crystal & case & theory & remark & result \\
\hline
a-InGaZnO4 (cooling rate 3 K/ps) & O atom (bonded to 1 In, 1 Ga and 2 Zn; 3.71 Å from the defect) at an O vacancy holding one H (charge -1; as H on metal; the missing O was bonded to 1 In, 1 Ga and 2 Zn; nearest metals Zn at 1.6 Å, Zn at 1.9 Å, Ga at 2.2 Å, In at 2.6 Å and Ga at 3.0 Å) & r2SCAN & not checked against measurements; a learned potential made the glass; metals trap two of the electrons, and in HSE06 such forms are almost never as stable as charge +1; without the cell's charged background, about 0.2 eV higher per unit of positive charge; with the core hole its sign may differ & O 1s binding energy shift in the initial-state approximation, relative to the O mean in the pristine film 0.25 eV; initial-state O 1s core-level shift (CLS) from the same atom's binding energy in the pristine structure -0.13 eV \\
Σ = 51 (117) STGB (tilt axis [1-10]) in fcc-Rh & - & RPBE & the same calculation in r2SCAN missed its lab check & E_GB 1.290 J/m^2 \\
gaseous RuCl⁻ & quintet, anion of: ruthenium monochloride & PBE0-D3(BJ)//ωB97X-D3(BJ) & the triplet is spin-contaminated, so the true gap may differ much & E(triplet) − E(quintet) 0.31 eV \\
the aqueous cleavage of the Si-Si bond of Si(SiH3)(SnH3)(OH)-SiH3 (a cluster model of SiGeSn) by F⁻ & 3 further explicit waters, etchant at 1 mol/L, associative path & PBE0-D3(BJ)/SMD//B3LYP-D4 & this method missed its lab check & Gibbs energy change ΔG for forming the prereaction complex from the separated reactants at 25 °C 16.3 kJ mol⁻¹; relative Gibbs energy of TS1 (Si-F formation, 25 °C, separated reactants taken as zero) 45.0 kJ mol⁻¹; ΔG for forming the first intermediate, an adduct, from the separate reactants at 25 °C 22.7 kJ mol⁻¹; ΔG(separated reactants → TS2) for Si–Si bond cleavage at 25 °C 77.9 kJ mol⁻¹; ΔG(separated reactants → Int2) at 25 °C, with the bond cleaved and a new substituent on the central atom 62.9 kJ mol⁻¹; ΔG‡ for H transfer via TS3 measured from the separated reactants at 25 °C 60.2 kJ mol⁻¹ \\
Ti3AlC(001)/m-HfO2(001)/Ti3AlC(001) stack with an interstitial B & in the electrode's outer plane at interface 1, 7.5×10¹³ per cm² & LAK & one site in one model; not checked against measurements & formation energy at the electrode's Fermi level (against α-rhombohedral B) -0.83 eV \\
amorphous SiO2 with 4.1 OH per nm² & reaction O-H* + Ru(cymene)(chd) → O-Ru(cymene)(chd·H)* (Ru(cymene)(chd) = (1,3-cyclohexadiene)(p-cymene)ruthenium) at a full inhibitor layer of (dimethylamino)trimethylsilane (bound by SiMe3(NMe2) + H* → SiC3H9* + C2H7N; 2.8 per nm²), less one molecule per cell,, 1.45 nm² cell & r2SCAN+rVV10 & not checked against measurements; one patch of a glass that a learned potential made; the slab has a lower form & E(adsorbed products) − E(separated reactants) -0.15 eV \\
H/Ru(0001) (1 ML, fcc hollow) & C atom (bonded to 3 H and C) of intact adsorbed BuNH2, coverage 0.99 per nm² & r2SCAN ΔSCF on r2SCAN+rVV10 geometries & its lab check passed, but had no case like this; the hole is probably overscreened in this small cell & binding energy E_b of the carbon 1s level with respect to the Fermi energy after calibration to one experimental line 284.96 eV \\
triply charged cation [Bi(NH3)3(H2O)3]³⁺ in water & roughly octahedral, singlet & B3LYP-D4/C-PCM with no outer waters & - & shortest bond length from Bi to ammonia 2.384 Å; longest bond length from Bi to ammonia 2.389 Å; shortest Bi–O(aqua) bond length 2.599 Å; longest Bi–water bond distance 2.613 Å \\